crystal  symmetry  system  method  remark  shortest As–Be interatomic distance [angstrom]  distance between As and its 2nd closest neighboring Be atom [angstrom]  separation between arsenic and its 3rd closest neighbouring beryllium atom [angstrom]  d(As–Be) for the 4th nearest Be atom [angstrom]
wurtzite BeO  P63mc  As on O's site, neutral, 1 unpaired electron  DFT (PBEsol)  its small supercell probably lowers the symmetry; from a small supercell, whose images affect the defect strongly  1.97  2.00  2.03  2.03